DFT results

## TiV5 (C2/m, monoclinic), point defect Sc_Ti, 1 of 4 replaced
PET-OMAD-S (machine-learned potential) results
substitution energy: 0.86 eV

## Gd2Si2O7 (C2/m), Sb substituting for Si, 1 in 6
PET-OMat-S+D3(BJ) (machine-learned potential) results
substitution energy: 6.39 eV

## Al3As2P (I-4m2, tetragonal), point defect Ge_Al (next to 2 As and 2 P), 1 of 15 replaced
DFT-r2SCAN results
substitution energy: 2.33 eV

## CuRh2O4 (I41/amd), S substituting for O, 1 in 16
DFT-PBEsol results
remark: doubtful
substitution energy: 0.89 eV

## stannite-type copper cadmium tin sulfide, point defect Pt_Sn, 1 of 5 replaced
vdW-DF3-opt2 results
substitution energy: 1.69 eV

## Ge2Si5Sn7 (R3m, rhombohedral), point defect As_Ge (next to 1 Si and 3 Sn), 1 of 6 replaced
GAM results
remark: doubtful: it includes the strain energy of another functional's geometry
substitution energy: 0.38 eV

## Ga2MgTe4 (I-4, tetragonal), point defect Bi_Mg, 1 of 5 replaced
DFT-HSE06 results
remark: doubtful: a missing or small moment may come from starting with too little spin, or none
substitution energy: 3.22 eV

## Al3Mo4 (I4/mmm, tetragonal), point defect Fe_Mo (next to 6 Al and 8 Mo), 1 of 20 replaced
DFT-r2SCAN results
substitution energy: 1.05 eV

## Ag2CuS4Sb (I-42m, tetragonal), point defect Te_S, 1 of 16 replaced
SevenNet-l3i5 (machine-learned potential) results
substitution energy: 0.24 eV

## beta-WB (Cmcm), Mo substituting for W, 1 in 14
mBEEF results
remark: doubtful: it includes the strain energy of another functional's geometry
substitution energy: -0.37 eV

## ordered Cs0.5Rb0.5LaO2 (P-6m2, hexagonal), point defect Sr_La, 1 of 8 replaced
DFT-PBEsol results
substitution energy: 3.59 eV

## lanthanum aluminum germanide (LaAlGe) (P6_3/mmc, hexagonal), point defect Si_Al, 1 of 12 replaced
DFT (LDA) results
remark: doubtful: it includes the strain energy of another functional's geometry
substitution energy: 0.37 eV

## ordered Sn0.2Si0.8 (Cm, monoclinic), point defect Ge_Si (site 2 of 5), 1 of 24 replaced
DFT (LDA) results
remark: doubtful: it includes the strain energy of another functional's geometry
substitution energy: 0.02 eV

## MgLa2Sn9 (P4/mmm), Pb substituting for Sn (site 3 of 4), 1 in 18
r2SCAN+D3(BJ) results
remark: doubtful: it includes the strain energy of another functional's geometry
substitution energy: 0.09 eV

## Co2Ge2ScZn (P-3m1, trigonal), point defect Cd_Zn, 1 of 6 replaced
DFT-r2SCAN results
substitution energy: 1.37 eV

## Br5CdCs3 (I4/mcm, tetragonal), point defect Ga_Cd, 1 of 4 replaced
DFT-PBEsol results
substitution energy: 1.10 eV